r²SCAN+D3(BJ)-ATM predicts that an isolated sheet of monoclinic PdNb2S4Se2 (C2/m) (thickness 1 layer) has a calculated bandgap energy of 0.00 eV.
LDA gives scandium-site copper (CuSc) in rock-salt ScS (Fm-3m) (1 out of 16) a N(E) within ~0.4 eV of EF of 0.508 states/eV per atom.
r2SCAN gives the (110) surface of AuAl (I4/mcm) (12.3 Å film) a vacuum work function of 4.32 eV.
rVV10 predicts that monoclinic zirconium tantalum tin selenide ZrTaSnSe6 (Cm) has a ΔEf of -0.76 eV/atom.
PBEsol predicts that a (101)-cut slab of Rh-Au-In compound RhAuIn4 (approximately 7 Å thick, {111} in cubic notation, with aluminum replacing the outermost indium) (remark: doubtful) has a N(E) within ~0.2 eV of EF of 0.607 states/eV per atom.
PBEsol gives a neutral Zn-on-Fe antisite (14-fold site) in Fe8Zn (I4/mmm) (27-atom cell) a mean outward NN displacement Δr around the defect of 0.011 angstrom and a largest atomic shift in the host crystal of 0.049 angstrom.
r2SCAN gives Ge substituting for Al in In2AlSb3 (Cmc21) (1 in 4) a N(E) within ~0.4 eV of EF of 0.316 states/eV per atom.
PBEsol gives Se substituting for N (site 2 of 3) in Hf3Zr4N7 (R3) (1 in 14) a N(E) within ~0.4 eV of EF of 0.344 states/eV per atom.